At the DFT-PBEsol level, monoclinic Mg2Si2SbPAs2 (space group C2, No. 5) shows an electron effective mass m* of 0.27 mₑ.
At the DFT-HSE06 level, rhombohedral Ga3N2Sb (space group R32, No. 155) shows an electron effective mass m* of 0.53 mₑ.
At the DFT-PBEsol level, triclinic Ba4C2N4Br2ICl (space group P1, No. 1) shows an electron effective mass m* of 0.46 mₑ.
At the DFT-PBEsol level, tetragonal ZnHg2MgTe4 (space group P-4m2, No. 115) (+1% [001] uniaxial strain, lateral dimensions fixed) (remark: doubtful: the gap is so narrow that the bands may be inverted) shows an electron effective mass m* of 0.03 mₑ.
According to HSE06+D3, C17H22B10 (space group P-1) (remark: doubtful) has an electron effective mass m* of 5.56 mₑ.
According to HSE06+D3, monoclinic Al2TeS4 (space group C2/m, No. 12) (applied [010]–[100] shear of +3%) has an electron effective mass m* of 0.42 mₑ.
According to SG4, trigonal LuY2La3O9 (space group P3m1, No. 156) ((10-10) in-plane biaxial strain of -1.5%) has an electron effective mass m* of 1.94 mₑ.
According to mTASK, monoclinic Na3Cs2Br5 (space group C2/m, No. 12) (at the lattice parameters of Rb2Na3Br5) has an electron effective mass m* of 0.66 mₑ.
At the mBJ level, C18H10Cl2O2S2 (space group P-1) (at 1 GPa) (remark: doubtful) shows an electron effective mass m* of 5.80 mₑ.
According to DFT (LDA), NaSrSbCl6 (space group P312) has an electron effective mass m* of 1.07 mₑ.
According to rev-vdW-DF2, trigonal Ge3Cl2Br4 (space group P-3m1, No. 164) ((0001) in-plane biaxial strain of +3.6%) has an electron effective mass m* of 0.47 mₑ.
According to DFT-HSE06, trigonal RaAs2O6 (space group P-31m, No. 162) (uniaxial [1-100] strain of +1.6%) has an electron effective mass m* of 0.40 mₑ.
At the GAM level, Ba2OTe (space group P4/nmm) (-2% biaxial strain in the (001) plane) shows an electron effective mass m* of 0.40 mₑ.
As measured, Nb2O5 (α) has an electron mass of 4 m_e (oxygen-deficient, n-type, Seebeck effect). According to BEEF-vdW, N-Nb2O5 (space group C2/m) (-3.6% biaxial strain in the (001) plane) has an electron effective mass m* of 0.89 mₑ.
At the LDA (VWN) level, cubic BiBa2AsO6 (space group Fm-3m, No. 225) shows an electron effective mass m* of 0.30 mₑ.
At the HSE06+D3 level, orthorhombic GeClF3 (space group Cmc2_1, No. 36) (under an applied pressure of 3 GPa) shows an electron effective mass m* of 0.59 mₑ.
According to DFT-HSE06, rhombohedral PdSrP2O6 (space group R3, No. 146) has an electron effective mass m* of 0.67 mₑ.
According to optB88-vdW, alpha-germanium(II) sulfide (applied [100]–[010] shear of +1.8%) (remark: doubtful: the differences between the cells may be largely numerical noise or rounding) has an electron effective mass m* of 0.29 mₑ.
According to TASK, tetragonal Zn3MgTe4 (space group P-4m2, No. 115) has an electron effective mass m* of 0.18 mₑ.
At the DFT-PBEsol level, tetragonal Zn4MgSSe4 (space group I-4m2, No. 119) shows an electron effective mass m* of 0.12 mₑ.
According to BEEF-vdW, In4SnS4 (space group Pa-3) has an electron effective mass m* of 0.16 mₑ.
At the GLLB-SC level, delafossite silver indium oxide (space group R-3m, No. 166) ((11-20) in-plane biaxial strain of -3%) shows an electron effective mass m* of 0.36 mₑ.
According to vdW-DF-cx, rhombohedral ZnNa4Sb2 (space group R-3m, No. 166) has an electron effective mass m* of 0.16 mₑ.
According to mBJ, CuAgCrO4 (space group I-4) has an electron effective mass m* of 0.79 mₑ.